First-principles data

Calculations on a neutral Zn interstitial in SrZn4Ge3 in P4/mmm (32-atom cell, from the pure elements) with mBEEF (remark: doubtful: it includes the strain energy of another functional's geometry) yield a formation energy of 1.3 eV.

With r²SCAN+D3(BJ), we obtain for the neutral Sb_Te defect (site 1 of 3) in Sb2SeTe2 in P-1, #2 (30-atom cell, from the pure elements) a formation energy of 0.8 eV.

With HSE06 hybrid DFT, we obtain for the neutral v_Pt defect (site 3 of 4) in HfPt9Sn2 in P4/mmm, #123 (24-atom cell, from the pure elements) (remark: doubtful: it includes the strain energy of another functional's geometry) a formation energy of 1.3 eV.

Calculations on a neutral B interstitial in Ta4Co3 in P6/mmm (28-atom cell, Co-rich) with r2SCAN meta-GGA yield a formation energy of 0.3 eV.

With DFT (PBEsol), we obtain for a neutral Ge interstitial in Ca2PdCu4Ge3 in P-4m2 (30-atom cell, from the pure elements) a formation energy of 1.3 eV.

With AM05, we obtain for a neutral Li interstitial in CsKSeF6 in P312 (27-atom cell, from the pure elements) a formation energy of 0.1 eV.

Calculations on the neutral v_H defect in LiBaOH in P4/nmm, #129 (32-atom cell, from the pure elements) with DFT-LDA (remark: doubtful: it includes the strain energy of another functional's geometry) yield a formation energy of 1.4 eV.

Calculations on the neutral Ge_i defect in Sc4GeCBi in P2_1/m, #11 (28-atom cell, from the pure elements) with r²SCAN+D3(BJ) yield a formation energy of 0.7 eV.

Calculations on the neutral v_Si defect (next to 1 Fe, 6 Mn and 6 Si) in Mn3FeSi4 in R3, #146 (32-atom cell, from the pure elements) with r2SCAN meta-GGA yield a formation energy of 1.9 eV.

Calculations on the neutral v_O defect (site 8 of 8) in Cd4Sn5GeO16 in P-1, #2 (26-atom cell, from the pure elements) with DFT-LDA (remark: doubtful: it includes the strain energy of another functional's geometry) yield a formation energy of 3.2 eV.

With HSE06 hybrid DFT, we obtain for a neutral Mo vacancy (site 2 of 4) in NbMo15 in Pm-3m (32-atom cell, Mo-rich) (remark: doubtful: it includes the strain energy of another functional's geometry) a formation energy of 3.9 eV.

With DFT (PBEsol), we obtain for a neutral Al vacancy (site 2 of 5) in GaAl5P2As4 in P3m1 (48-atom cell, from the pure elements) (remark: doubtful) a formation energy of 3.8 eV.

Calculations on the neutral v_Si defect in Ti3Ni4Ge2Si2 in C2/m, #12 (33-atom cell, from the pure elements) with TM (remark: doubtful: it includes the strain energy of another functional's geometry) yield a formation energy of 3.8 eV.

Calculations on the neutral v_Si defect (site 2 of 7) in Sn4GeSi7 in Cm, #8 (36-atom cell, from the pure elements) with HSE06 hybrid DFT (remark: doubtful: it includes the strain energy of another functional's geometry) yield a formation energy of 1.6 eV.

Calculations on the neutral v_Ga defect (4-fold site) in Ba2Zn4Ga3Si in P-4m2, #115 (30-atom cell, from the pure elements) with BEEF-vdW (remark: doubtful: it includes the strain energy of another functional's geometry) yield a formation energy of 0.4 eV.

With DFT (PBEsol), we obtain for the neutral v_Zn defect (site 3 of 7) in MgZn7S7Te in P1, #1 (32-atom cell, from the pure elements) a formation energy of 2.3 eV.

With r2SCAN meta-GGA, we obtain for a neutral Hg-on-Pd antisite (11-fold site) in Pd5HgAs in P4/mmm (28-atom cell, from the pure elements) a formation energy of 0.8 eV.

With HSE06 hybrid DFT, we obtain for the neutral v_Au defect in Ni7Au2 in P-31m, #162 (27-atom cell, Au-rich) (remark: doubtful: it includes the strain energy of another functional's geometry) a formation energy of 0.4 eV.

Calculations on the neutral v_La defect in La3Pt2In3 in P-62m, #189 (24-atom cell, from the pure elements) with WC (remark: doubtful: it includes the strain energy of another functional's geometry) yield a formation energy of 3.6 eV.

Calculations on a neutral V-on-W antisite in Zr2V3W in R-3m (24-atom cell, from the pure elements) with HSE06 hybrid DFT (remark: doubtful: it includes the strain energy of another functional's geometry) yield a formation energy of 0.6 eV.

Calculations on a neutral Se-on-Sb antisite (site 2 of 3) in ScSb3Se6 in P1 (30-atom cell, from the pure elements) with SCAN+rVV10 (remark: doubtful: it includes the strain energy of another functional's geometry) yield a formation energy of 1.6 eV.

With r²SCAN+D3(BJ), we obtain for a neutral Nb interstitial in K2NbCl6 in P-3m1 (27-atom cell, from the pure elements) a formation energy of 0.3 eV.

Calculations on the neutral Ti_Zr defect in ZrTiSe4 in C2/m, #12 (36-atom cell, from the pure elements) with PET-MAD-S 1.6 (machine-learned potential) (remark: doubtful: it includes the strain energy of another functional's geometry) yield a formation energy of 0.7 eV.

Calculations on a neutral C interstitial in HfRhNi2 in P4/mmm (32-atom cell, from the pure elements) with MACE-MPA-0 (machine-learned potential) yield a formation energy of 0.4 eV.

With HSE06 hybrid DFT, we obtain for the neutral v_Ge defect (site 2 of 5) in Ge11Si in P31m, #157 (72-atom cell, Ge-rich) (remark: doubtful: it includes the strain energy of another functional's geometry) a formation energy of 2.9 eV.

Calculations on the neutral v_Fe defect (next to 3 Co and 5 Fe) in Fe6Co in R-3m, #166 (28-atom cell, Co-rich) with HSE06 hybrid DFT (remark: doubtful: it includes the strain energy of another functional's geometry) yield a formation energy of 1.7 eV.

With HSE06 hybrid DFT, we obtain for the neutral v_Ru defect in Nb6RuAu in Pm-3, #200 (32-atom cell, from the pure elements) (remark: doubtful: it includes the strain energy of another functional's geometry) a formation energy of 5.1 eV.

With r2SCAN meta-GGA, we obtain for a neutral Sc-on-Ga antisite in Sc2Ga2GeO8 in C2/m (26-atom cell, from the pure elements) a formation energy of -4.2 eV.

Calculations on a neutral Zn vacancy in SrZn2Al6 in P4/mmm (36-atom cell, from the pure elements) with HSE06 hybrid DFT (remark: doubtful: it includes the strain energy of another functional's geometry) yield a formation energy of 0.7 eV.

Calculations on a neutral Zn vacancy in V2ZnN in R-3m (28-atom cell, from the pure elements) with r2SCAN meta-GGA yield a formation energy of 2.0 eV.

Calculations on the neutral v_Sc defect (site 2 of 3) in Sc5ZrSb6 in C2/m, #12 (48-atom cell, from the pure elements) with PET-OMAD-S (machine-learned potential) yield a formation energy of 3.0 eV.

With r2SCAN meta-GGA, we obtain for a neutral vanadium-on-Nb antisite defect (site 4 of 4) in NbVCo2Ge2 in Pm, #6 (48-atom cell, from the pure elements) a formation energy of 0.5 eV.